Simulation summary

LDA run on orthorhombic Ca2SnTe3 (Immm, No. 71) (remark: without LO-TO splitting) finished: highest optical phonon frequency at Γ = 186 cm⁻¹